First-principles data

1. a free-standing (110) film of 10 cation layers cut from rock salt (Fm-3m) GaN, 2×2 cell, with 5 H2O taken up on each face per 50 Å² cell: LDA on r2SCAN+rVV10 geometries (remark: not checked against measurements) relative energy (bulk P63mc wurtzite plus free H<sub>2</sub>O at 0 K set to zero) 452.3 meV per cation, ΔE of the parent bulk phase versus wurtzite (P63mc) 872.5 meV per cation
2. regular Si-O bond near the a-HfO<sub>2</sub>/a-SiO<sub>2</sub> interface, 1.3 Å into the amorphous SiO2 from interface 1, total charge 0, reaction: among the atoms of Si-O + NH3, a step that breaks Hf-O, Hf-O, Si-O, Si-N and N-H and forms Si-N and O-H: RPBE (remark: one path at one site in one model; may include a change elsewhere in the stack; not checked against measurements) E<sub>FS</sub> − E<sub>IS</sub> 0.42 eV
3. zircon-type ZrSiO<sub>4</sub>, Al<sub>Si</sub>–Al<sub>Si</sub> complex, charge -1, spin 1/2, about Cs symmetry, nucleus: Zr with 8 O at 2.11 to 2.34 Å, 2.34 Å from the atom with the most spin: DD-PBE0 on HSE06 geometries (remark: this charge is never the stable one; the isotropic part lacks core polarization) ⁹¹Zr dipolar hyperfine term T (A∥ = a<sub>iso</sub> + 2T) 0.35 MHz
4. the gas-phase ligand exchange SiHCl3 + BBr3 → SiHBrCl2 + BBr2Cl: PBE0-D3(BJ)//ωB97X-D3(BJ) (remark: not checked against measurements) enthalpy change from reactants to products at 298 K -5.4 kJ mol⁻¹
5. amorphous Ga-Zn-O with Ga:Zn = 1:1, O atom (of a hydroxyl; neighbours Zn at 2.00 Å (which has 5 O), Zn at 2.03 Å (4 O), Zn at 2.04 Å (3 O); H at 0.996 Å; 1.0 Å from the defect) at interstitial H (charge -1; as a hydroxyl; nearest metals Zn at 2.2 Å, Ga at 2.5 Å, Zn at 2.5 Å, Zn at 2.7 Å and Ga at 3.0 Å): DFT (r2SCAN) (remark: not checked against measurements; a learned potential made the glass; metals trap two of the electrons; without the cell's charged background, about 0.2 eV higher per unit of positive charge; with the core hole its sign may differ) initial-state contribution to the O 1s binding energy shift from the average over O atoms in the defect-free film -0.35 eV, initial-state oxygen 1s core-electron binding energy minus that of the same atom without the defect 0.11 eV
6. RuCl4···N2H4 precursor complex on the gas-phase oxidative-addition pathway to Ru(NH2)2Cl4, S = 0: ωB97X-D3(BJ) (remark: spin-contaminated) internuclear distance R(N-N) of the bond that undergoes scission 1.44 Å, MBO(N–N), bond broken by the reaction 1.05, Ru···N separation for the shorter bond made in the reaction 2.15 Å, Ru–N bond order (Mayer) for the shorter of the bonds formed in the reaction 0.52, ruthenium–nitrogen distance of the longer bond formed during the reaction 3.14 Å, Mayer bond order of the longer Ru-N bond formed in the reaction 0.04
7. Si-O bond breaking by H2O, with assistance from H<sub>3</sub>PO<sub>4</sub>, in the water-solvated SiF<sub>3</sub>-OSi(OH)<sub>2</sub>F cluster model of SiO<sub>2</sub>, extra explicit waters: 3, etchant: 1 M, mechanism: associative: r2SCAN-D4/SMD//B3LYP-D4 (remark: this method missed its lab check; rough, as its top isn't a saddle) largest free energy barrier at 25 °C measured from the reactants or any preceding on- or off-pathway minimum 36.4 kJ mol⁻¹, lg(k/s⁻¹) per bond from Eyring theory at 25 °C and c(etchant) = 1 mol/L 6.4
8. oxygen vacancy near the interface of (0001)-oriented Al<sub>0.25</sub>Ga<sub>0.75</sub>N with Al<sub>2</sub>O<sub>3</sub>, 3.1 Å inside the a-Al<sub>2</sub>O<sub>3</sub> layer, measured from interface 1 with the Ga-face (0001) of Al<sub>0.25</sub>Ga<sub>0.75</sub>N, site bonded to 3 Al atoms: hybrid DFT (HSE06) (remark: one site in one model; a metastable level; this method missed its lab check) E<sub>t</sub> − E<sub>v</sub> (+1/0), Al<sub>0.25</sub>Ga<sub>0.75</sub>N 2.64 eV, E<sub>c</sub> − E(+1/0), Al<sub>0.25</sub>Ga<sub>0.75</sub>N 1.08 eV, Fermi level above the amorphous Al<sub>2</sub>O<sub>3</sub> VBM at which charge states +1 and 0 have equal formation energy 3.11 eV, separation between the amorphous Al<sub>2</sub>O<sub>3</sub> conduction-band edge and the +1/0 trap level, E<sub>C</sub> − E<sub>t</sub> 2.33 eV
9. amorphous In-Ga oxide (In:Ga = 1:5), 14 non-hydroxyl O atoms (those within 4 Å of the defect) at interstitial H (charge +1; as a hydroxyl; nearest metals Ga at 2.4 Å, Ga at 2.6 Å, Ga at 2.7 Å, In at 2.8 Å and In at 2.9 Å): DFT (r2SCAN) (remark: not checked against measurements; a learned potential made the glass; without the cell's charged background, about 0.2 eV higher per unit of positive charge) mean initial-state ΔE<sub>B</sub>(O 1s) relative to the same atoms with no defect -0.03 eV
10. bare Ir(111), band of the antisymmetric Si-C stretch of CH3 bonded to Si (mixed with the rock of CH3 bonded to Si; 2 modes per cell) at the reacting site after the step SiHMe3 → SiMe3* + H*, 1.0 nm² cell: DFT-PBEsol (remark: not checked against measurements; the product may have lower forms) out-of-plane IR intensity per cell 0.0 km/mol
11. amorphous Ga-Zn-O with Ga:Zn = 2:1, O atom (neighbours Ga at 1.85 Å (which has 4 O), Ga at 1.91 Å (5 O), Ga at 2.00 Å (4 O); 2.62 Å from the defect) at interstitial H (charge -1; as H on metal; nearest metals Ga at 1.6 Å, Ga at 2.5 Å, Ga at 2.9 Å, Ga at 3.0 Å and Ga at 3.2 Å): LAK ΔSCF on r2SCAN geometries (remark: not checked against measurements; a learned potential made the glass; usually not the lowest form at this charge; without the cell's charged background, about 0.2 eV higher per unit of positive charge) O 1s XPS binding energy shift vs. the mean over O atoms in the defect-free film -0.01 eV
12. corundum (Al<sub>2</sub>O<sub>3</sub>), Nb<sub>Al</sub> center, spin magnetic moments of 0 and 1 μB in charge states +2 and +1, respectively: r2SCAN + one-dimensional multiphonon theory with HSE06 coupling (remark: such values missed their lab check badly, and real capture can be far faster) direct nonradiative multiphonon hole capture cross section at T = 300 K, initial charge state +1 2.7e-23 cm²